Within r²SCAN+rVV10, LuZrFeGe₂ (No. 12) is found to have a ΔH_f of -0.63 eV per atom.

Within DFT (PBEsol), MoCu (No. 166) is found to have a ΔH_f of 0.34 eV per atom.

Within HSE06 hybrid DFT, ZrIrSn (No. 189) is found to have a ΔH_f of -0.92 eV per atom.

Within r²SCAN+rVV10, VMn₃Te₈ (No. 166) is found to have a ΔH_f of -0.42 eV per atom.

HgPb2SnS4 (Cmmm) was studied in PET-MAD-S 1.6 (machine-learned potential), where its ΔH_f equals -0.47 eV per atom.

Within DFT (PBEsol), Hg5Se3Te2 (Imm2) is found to have a ΔH_f of -0.17 eV per atom.

Ti₃CrB₄ (No. 166) was studied in SCAN+rVV10 (remark: doubtful: it includes the strain energy of another functional's geometry), where its ΔH_f equals -0.32 eV per atom.

Within r2SCAN meta-GGA, ordered Zr₀.₈Ti₀.₂In (No. 123) is found to have a ΔH_f of -0.40 eV per atom.